Simulation summary

Formula, Space group, System, Method, Remark, Result
K, Cmcm, "structure optimized with r2SCAN, axes chosen so that c > b > a", r2SCAN, in the main functional it relaxed into a higher symmetry, Fermi velocity averaged over the Fermi surface 8.43 ×10⁵ m/s
beta-Si3N4, -, Cr in an interstitial position, r2SCAN, -, Bader charge of the Cr atom in charge state +3 1.58 e; Bader charge of the Cr atom in charge state +2 1.33 e; Bader charge of the Cr atom in charge state +1 0.90 e
aluminum in place of an zirconium atom in amorphous Zr61Ni39, -, mean of the per-site values, RPBE on r2SCAN geometries, the same calculation in r2SCAN missed its lab check; a learned potential made the glass; only 1 site gave a value; sites were chosen for an easy hop of the host's atom, "ΔQ relative to Zr self-diffusion (ΔE_m − E_b, vacancy mechanism, E_b > 0 for attraction) 0.49 eV"
an adlayer of CH3CH(CH3)O on Si-terminated C49-TiSi2(021) (axes a < c < b), -, 1.36 nm² cell, rev-vdW-DF2, "not checked against measurements; a forced packing, past saturation; may be far too high, as forms that rebuild the surface were set aside", "average formation energy per adsorbate at a coverage of 7.4 nm⁻², relative to gas-phase CH4, H2O and H2 1.92 eV"
a-Ta2O5 surface (4.7 OH·nm⁻²) after conversion of Mo(CO)6 to Mo(CO)5* with CO evolution, -, "reaction Mo(CO)5* + H2 → Mo(CO)4(H2)* + CO, 1.27 nm² surface unit cell", rev-vdW-DF2//r2SCAN+rVV10, not checked against measurements; one patch of a glass that a learned potential made; the reference surface relaxed to a lower form; the slab has a lower form, "energy change of reaction from isolated reactants to adsorbed products 0.69 eV; overall reaction energy, separated reactants to separated products 0.88 eV; desorption energy E_des of the gas-phase product 0.19 eV"
"Si(100)-(2×1), with one H on each dimer atom versus amorphous SiO2 with 4.1 OH per nm²", -, "initial uptake of tricarbonyl(trimethylenemethane)ruthenium with no inhibitor, precursor at 10 Pa", transition-state theory on HSE06-D3(BJ)//r2SCAN+rVV10 (no better than guessing on published processes), "r2SCAN+rVV10 missed its lab check on sticking probabilities; first steps on ideal surfaces, not a film's selectivity; one patch of a glass that a learned potential made; the reference surface relaxed to a lower form; the slab has a lower form; this approach missed its lab check on selectivity; uptake on H-terminated Si is rough", log10 of the uptake rate on hydrogen-terminated silicon relative to SiO2 at 150 °C -9.4
the gas-phase dissociation [CuI]2 → CuI + CuI, -, -, CCSD(T)//ωB97X-D3(BJ), not checked against measurements, ΔE_diss(0 K) 2.52 eV
isolated neutral Rb–Rh atom pair, -, "lowest-energy state found, with respect to the isolated atoms", scalar-relativistic CCSD(T), not checked against measurements, two-body interaction energy at 1 Å separation 187.9 eV; two-body interaction energy at 1.1 Å separation 115.9 eV; two-body interaction energy at 1.2 Å separation 72.36 eV; two-body interaction energy at 1.3 Å separation 45.27 eV; two-body interaction energy at 1.4 Å separation 28.05 eV; two-body interaction energy at 1.5 Å separation 16.98 eV